DFT results

formula & case & method & remark & intrinsic coercive field from the path's steepest slope (forward) [MV/cm] & intrinsic coercive field from the path's steepest slope (backward) [MV/cm] \\
\hline
Mg/Ta co-substituted Pca2₁ Hf0.5Zr0.5O2 (Mg on 3.12% of cation sites, Ta on 6.25% of cation sites) & zero stress, one Zr15Hf14Ta2MgO64 SQS supercell, coherent switching, oxygen moving across the cation planes, Pbcm pathway & DFT (LDA) & the same calculation in r2SCAN+rVV10 missed its lab check; real films switch at far lower fields & 15.9 & 16.0 \\
wurtzite AlN alloyed with Ca and Sn at 16.7% and 16.7% of the cation sites, respectively & zero stress, one Al32Ca8Sn8N48 SQS supercell, coherent switching path through the planar layered-hexagonal structure & DFT (PBEsol) & the same calculation in r2SCAN+rVV10 missed its lab check; real films switch at far lower fields & 25.6 & 23.7 \\